First-principles data

Within r2SCAN, AlAs3Ga2InSb (Cm) (+2% equibiaxial strain in (100), other strain components zero) (remark: without LO-TO splitting) is found to have a highest zone-center phonon of 332 cm⁻¹.
Within r2SCAN, AlAs2In2Sb (Cm) (remark: without LO-TO splitting) is found to have a highest zone-center phonon of 341 cm⁻¹.
CuO3Sr2 (Immm) was studied in PBEsol (remark: without LO-TO splitting), where its highest zone-center phonon equals 524 cm⁻¹.
Within AM05, pyrite-type GeN2 (Pa-3) (remark: without LO-TO splitting) is found to have a highest zone-center phonon of 1006 cm⁻¹.
Within r2SCAN, N3Y2Zr (I4/mmm) (remark: without LO-TO splitting) is found to have a highest zone-center phonon of 553 cm⁻¹.
CuMg2Sn (F-43m) (at the lattice parameters of Li2CuSn) was studied in PET-MAD-S 1.6 (machine-learned potential) (remark: without LO-TO splitting), where its highest zone-center phonon equals 354 cm⁻¹.
cubic antiperovskite GeOSr3 was studied in rev-vdW-DF2 (remark: without LO-TO splitting), where its highest zone-center phonon equals 285 cm⁻¹.
YSeF (P4/nmm) was studied in r2SCAN (remark: without LO-TO splitting), where its highest zone-center phonon equals 315 cm⁻¹.